With PBE, we obtain for CuY (space group Pm-3m) a cell volume per atom of 21.1 Å3/atom.
With MACE-MPA-0+D3(BJ) (machine-learned potential), we obtain for Sc2GeSiO7 (space group Cm) a bulk elastic modulus of 148 GPa.
Calculations on ScAlN2 (space group I41/amd) (+0.8% biaxial strain in the (001) plane) with PBEsol yield an E_strained − E_unstrained of 1.346 meV atom⁻¹ and an avg. in-plane stress (+ = tension) of 3.159 GPa.
Calculations on Ga₃PAs₂ (space group I4̄m2) with r²SCAN+D3(BJ) yield a calculated minimum vertical band gap of 1.469 eV.
Calculations on V₂FeCuO₇ (space group C2) (+2.4% biaxial strain in the (010) plane, other dimensions held) with PBEsol yield an average nearest-neighbor distance ⟨dNN⟩ of 1.779 Å, a minimum first-shell distance around Fe of 1.971 Å and a distance from Fe to its farthest first-shell neighbor of 2.090 Å.
Calculations on Mg₂Ag₂CO (space group R3m) (+1.6% biaxial strain in the (0001) plane) with SevenNet-l3i5 (machine-learned potential) yield an E_strained − E_unstrained of 3.011 meV atom⁻¹ and an avg. in-plane stress (+ = tension) of 1.815 GPa.
Calculations on Sn₂Ni₉Eu (space group P4/mbm) with PBE+U yield a unit-cell parameter a of 8.227 Å and a unit-cell edge length c of 4.925 Å.
With r2SCAN, we obtain for WTiGe (space group P6̄2m) (at 6 GPa) a cell volume per atom of 15.3 Å3/atom.
With PBEsol, we obtain for ZrNiSi2 (space group Pmn21) (+0.5% biaxial strain in the (001) plane) a unit-cell parameter a of 3.868 Å, a unit cell dimension b of 5.673 Å, a unit-cell edge length c of 5.157 Å, a calculated density of 6.049 g/cm^3, an average nearest-neighbor distance ⟨dNN⟩ of 2.449 Å and a minimum first-shell distance around Zr of 2.686 Å.
As measured, AlLaO3 (perovskite, R-3c) has a density of 6.532 g/cm³ (from unit-cell volume). Calculations on AlLaO₃ (space group I4/mcm) with PBE yield a calculated density of 6.381 g/cm^3, an average nearest-neighbor distance ⟨dNN⟩ of 2.042 Å, a unit-cell parameter a of 5.387 Å, a unit-cell edge length c of 7.672 Å and an average La-site bond length (8 nearest neighbors) of 2.613 Å.
With PBEsol, we obtain for TlBiS2 (space group R-3m) (-3.6% uniaxial strain along [11-20]) (remark: without LO-TO splitting) a highest Γ-point phonon frequency of 242 cm^-1.
With PBE, we obtain for NiPtSi₂ (space group Pmn2₁) (+2.25% uniaxial strain along [010], other dimensions held) a N(E) within ~0.2 eV of EF of 0.302 states/eV per atom, an E_strained − E_unstrained of 5.181 meV atom⁻¹ and a uniaxial tensile stress (negative in compression) of 5.276 GPa.
With PBE+D3(BJ), we obtain for ZrHf₂S₆ (space group R3̄) (+1.5% biaxial strain in the (0001) plane) a calculated band-gap energy of 0.86 eV.
Calculations on AlScO₃ (space group R3c) (-1.6% biaxial strain in the (0001) plane) with rigid-ion Morse (force field) yield an E_strained − E_unstrained of 8.009 meV atom⁻¹ and an avg. in-plane stress (+ = tension) of -8.133 GPa.
With r²SCAN+D3(BJ)-ATM, we obtain for Ba2AlNbO6 (space group P4/mmm) (remark: doubtful) an electron band mass of 0.45 m_0.
Calculations on Ba2MnVO6 (space group P4/mmm) with HSE06 yield a calculated band-gap energy of 0.00 eV.